According to DFT (r2SCAN), a neutral tin-on-magnesium antisite (Sn_Mg) in L12 Mg3Sn (32-atom cell) (remark: doubtful) has a N(E) within ~0.4 eV of EF of 0.373 states/eV per atom.

According to rev-vdW-DF2, Co substituting for Cu in CuFeSe2 in P4/nmm (25% Co) has a N(E) within ~0.4 eV of EF of 0.892 states/eV per atom, a spin polarization around the Fermi energy of -16.83 %, a net μ_spin per cell of 3.046 μ_B and a maximum site-projected spin moment of 1.676 μ_B.

According to DFT (r2SCAN), an isolated sheet of Hf3S2Se2Te2 (remark: doubtful) has a N(E) within ~0.4 eV of EF of 0.123 states/eV per atom.

At the PW91 level, In6PSb5 in P-3m1 shows a N(E) within ~0.4 eV of EF of 0.546 states/eV per atom.

According to revPBE, a neutral missing indium atom (v_In) (next to 6 As and 2 In) in As6GaIn5 in #38 (24-atom cell) has a N(E) within ~0.4 eV of EF of 0.318 states/eV per atom.

According to LDA (VWN), BaSrBi6 in P4/mmm has a N(E) within ~0.4 eV of EF of 0.566 states/eV per atom.

At the r²SCAN+rVV10 level, Ir2Si2Zn in #164 shows a N(E) within ~0.4 eV of EF of 0.288 states/eV per atom.

At the WC level, nitrogen-site oxygen (O_N) in CNTi2 in #166 (25% O) shows a N(E) within ~0.4 eV of EF of 0.332 states/eV per atom.

At the DFT (PBE) level, hafnium-site sodium (Na_Hf) in CHfNTi in #160 (1 in 7) shows a N(E) within ~0.4 eV of EF of 0.226 states/eV per atom.

According to GFN1-xTB (tight binding), C3Si13 in #6 has a N(E) within ~0.4 eV of EF of 0.100 states/eV per atom.

According to WC, tin-site antimony (Sb_Sn) (next to 3 Ge and 1 Si) in Ge3SiSn2 in #156 (1 in 8) has a N(E) within ~0.4 eV of EF of 0.197 states/eV per atom.

According to DFT (LDA), tin-site manganese (Mn_Sn) in Ge5Sn in #156 (1 in 4) (remark: doubtful) has a N(E) within ~0.4 eV of EF of 0.207 states/eV per atom and a spin polarization around the Fermi energy of 8.38 %.

According to DFT (PBEsol), CoCu3Ni2 in #156 has a N(E) within ~0.4 eV of EF of 0.889 states/eV per atom, a spin polarization around the Fermi energy of -43.42 % and a maximum site-projected spin moment of 1.583 μ_B.

According to DFT (PBEsol), tin-site indium (In_Sn) (site 1 of 2) in AuPdSn8 in #5 (1 in 24) has a N(E) within ~0.4 eV of EF of 0.403 states/eV per atom.

According to r²SCAN+rVV10, copper-site gold (Au_Cu) in Al4CuPt3 in #146 (1 in 4) (remark: doubtful) has a N(E) within ~0.4 eV of EF of 0.211 states/eV per atom.

According to PBE+D3(BJ), tellurium-site phosphorus (P_Te) in ordered SnS1.5Te0.5 in #156 (1 in 4) has a N(E) within ~0.4 eV of EF of 0.206 states/eV per atom.

At the DFT (PBE) level, Mo2PAs3 in Cm shows a N(E) within ~0.4 eV of EF of 0.345 states/eV per atom.

At the DFT (PBEsol) level, CuPt-ordered InAs0.5Sb0.5 shows a N(E) within ~0.4 eV of EF of 0.055 states/eV per atom.

At the DFT (LDA) level, a neutral Ir vacancy in Ta2NbIr in Fm-3m (32-atom cell) shows a N(E) within ~0.4 eV of EF of 0.555 states/eV per atom.

At the DFT (PBE) level, a neutral missing silicon atom (v_Si) (13-fold site) in Ru5Si3 in #55 (32-atom cell) shows a N(E) within ~0.4 eV of EF of 0.820 states/eV per atom.

According to DFT (r2SCAN), Al4CoRu in #166 has a N(E) within ~0.4 eV of EF of 0.487 states/eV per atom.

At the DFT (PBEsol) level, Si7C in P-43m shows a N(E) within ~0.4 eV of EF of 0.097 states/eV per atom and a ΔE_mix vs. Fd-3m C and Fd-3m Si of 168.5 meV per atom.

According to PBE+D3(BJ), tungsten-site iron (Fe_W) in MoNbS8W2 in #187 (1 in 6) has a N(E) within ~0.4 eV of EF of 0.323 states/eV per atom, a spin polarization around the Fermi energy of 25.17 %, a net μ_spin per cell of 1.683 μ_B and a maximum site-projected spin moment of 1.220 μ_B.

At the DFT (PBEsol) level, tin-site antimony (Sb_Sn) in L12 LaSn3 in #221 (1 in 24) shows a N(E) within ~0.4 eV of EF of 0.576 states/eV per atom.